FeI4 (I-42m) by rVV10 => K0 16 GPa
NbRu4Al3 (Cmmm) by GGA-PBEsol => K0 232 GPa
Hf5Se4 (I4/m) by r²SCAN => K0 95 GPa
SrAgGe3 (I4mm) by HSE => K0 62 GPa
Zr2NbRh2 (Immm), on the lattice of Zr2NbCo2 by r²SCAN => K0 264 GPa
Ba4P2S (Fd-3m) by GGA-PBEsol => K0 31 GPa
FeMoS4Cl (P4/nmm) by rVV10 => K0 25 GPa
spinel CdGa2O4 (Fd-3m), at 4 GPa by r²SCAN => K0 201 GPa
Ca2CoAu3 (C2/m) by GGA-PBEsol => K0 95 GPa
La3AgO6 (P2/m), at the lattice parameters of La3CuO6 by r²SCAN => K0 145 GPa
GaIn3AlN5 (R3m) by r²SCAN => K0 158 GPa
Ag2InSn (P2_1/m) by MACE-MPA-0 (machine-learned potential) (remark: doubtful: it relaxed to a cell whose proportions differ from the given one's by over 8%) => K0 50 GPa
Fe8Co4SnGe3 (P-43m) by r²SCAN => K0 166 GPa
Ca2MgCu2 (Immm) by HSE => K0 37 GPa
Mn3Pt2Pd5 (P4/mmm) by PET-OMat-S (machine-learned potential) => K0 91 GPa
magnesium germanium arsenide (P-4m2) by GGA-PBEsol => K0 56 GPa
Rb2MgH4 (I4/mmm), at the lattice parameters of Cs2MgH4 by AM05 => K0 8 GPa
La4SbP2Se (P2/m) by PET-OMAD-S (machine-learned potential) => K0 70 GPa
CaHgPH (R-3m) by GGA-PBEsol => K0 58 GPa
Cd2LaInSi (I4mm) by PET-MAD-S 1.6 (machine-learned potential) => K0 69 GPa
ordered LaP0.5As0.5 (Imma) by PET-OMat-S (machine-learned potential) => K0 68 GPa
Rb2ZnSnTe4 (I-42m), at the lattice parameters of Rb2CdSnTe4 by PET-OMAD-S+D3(BJ) (machine-learned potential) => K0 21 GPa
Zr3TaC2N2 (R-3m) by PET-OMat-S (machine-learned potential) => K0 248 GPa
Mg2ZrCu (P4/mmm) by EAM (force field) => K0 98 GPa
Ga3AlNP3 (Amm2) by GGA-PBEsol => K0 98 GPa
Ru7In3 (C2/m) by GGA-PBEsol => K0 221 GPa
Zn2CdTe3 (Cmc21) by GGA-PBEsol => K0 47 GPa
Sc4Ag2CuAl (R-3m) by HSE => K0 85 GPa
MoAg (R-3m) by MACE-MPA-0 (machine-learned potential) => K0 149 GPa
Mo2RhNi8 (C2/m) by MACE-MPA-0 (machine-learned potential) => K0 220 GPa
WFeIr6 (P4/mmm) by r²SCAN => K0 341 GPa
Cu5Zn2Al (I4/mmm) by GGA-PBEsol => K0 144 GPa